Within DFT-r2SCAN, CsKPd [Pnma] is found to have a shear modulus of 5 GPa and a Young's modulus of 14 GPa.